According to r2SCAN+rVV10, magnesium-doped ZnO, hexagonal BN-like polymorph with planarity enforced, 16.7% cation-site doping (in-plane cell vectors of the wurtzite phase's (0001) plane scaled by +1% biaxial strain, one special quasi-random Zn$_{40}$Mg$_{8}$O$_{48}$ cell) has a V/N$_{cation}$ of 21.63 Å^3, a c-to-a ratio of 1.437 and a σ$_{∥}$ (mean in-plane stress, tensile positive) of -16.5 GPa. According to r2SCAN+rVV10, polar orthorhombic (Pca21) HfO2 with La on 3.12% of the cation sites and Ta on 3.12% of the cation sites (stress-free, one quasi-random Hf30LaTaO64 cell, uniform polarization reversal with the polar and spacer layers swapping roles) (remark: another path to the same state is lower) has a saddle-point volume per cation site of 35.44 Å^3 and a computed E$_{gap}$ (at the transition state) of 4.6 eV. At the r2SCAN+rVV10 level, polar orthorhombic ZrO$_{2}$ (space group Pca2_1) with 6.25% of the cations replaced by In and 6.25% by Nb (fully relaxed Zr$_{28}$In$_{2}$Nb$_{2}$O$_{64}$ supercell, one special quasi-random structure) shows a V/N$_{cation}$ of 33.81 Å^3 and a mean polar displacement of the anions from their fluorite sites of 0.286 Å. According to r2SCAN+rVV10, antipolar orthorhombic (Pbca) ZrO2 with Gd on 12.5% of the cation sites, Si on 6.25% of the cation sites and compensating vacancies on 3.12% of the O sites (stress-free, one quasi-random Zr26Gd4Si2O62 cell) has a V/N$_{cation}$ of 34.30 Å^3. At the r2SCAN+rVV10 level, Y-doped wurtzite GaN with Y on 8.33% of cation sites ((0001) film, ε$_{xx}$ = ε$_{yy}$ = +3%, single SQS cell (Ga$_{44}$Y$_{4}$N$_{48}$)) shows a V/N$_{cation}$ of 24.52 Å^3, a c-to-a ratio of 1.535, a mean wurtzite internal parameter u of 0.3883 and a σ$_{∥}$ (mean in-plane stress, tensile positive) of 10.5 GPa. At the r2SCAN+rVV10 level, zinc blende AlN with Y on 25% of the cation sites (stress-free, one quasi-random Al36Y12N48 cell) shows a V/N$_{cation}$ of 24.02 Å^3. At the r2SCAN+rVV10 level, charge-compensated Cr-doped tetragonal Hf$_{0.5}$Zr$_{0.5}$O$_{2}$ (P42/nmc) with Cr on 12.5% of cation sites and vacancies on 3.12% of O sites (fully relaxed Hf$_{14}$Zr$_{14}$Cr$_{4}$O$_{62}$ supercell, one special quasi-random structure) (remark: the tetragonal cell is distorted, and is tetragonal only on average) shows a V/N$_{cation}$ of 32.75 Å^3 and an overall spin moment of the cell obtained from a parallel-spin initial guess of 12 Bohr magnetons. At the r2SCAN+rVV10 level, B-doped wurtzite GaN with B on 12.5% of cation sites (cell relaxed to zero stress, single Ga$_{42}$B$_{6}$N$_{48}$ SQS, all units switched together via the layered hexagonal phase) shows a saddle-point volume per cation site of 21.92 Å^3, a c/a ratio at the transition state of 1.598 and a computed E$_{gap}$ (at the transition state) of 2.3 eV.